Simulation summary

Task: estimate the LDA on r2SCAN+rVV10 geometries result for a substrate-free Hf0.5Zr0.5O2 film with a thickness of 8 cation layers, cut parallel to the (101) plane of the polar Pca21 crystal (polar axis c, Hf and Zr in alternate planes, with 3 HF taken up on each face per 37 Å² cell) (remark: not checked against measurements; includes the effect of the field from its faces' net charge; it may have no barrier to the lower form; only metastable).
Answer: surface excess energy per unit area relative to the parent crystal and gaseous HF at 0 K, averaged over both sides -0.799 J/m2 and relative energy (references: bulk monoclinic P21/c and free HF, 0 K) -186.0 meV per cation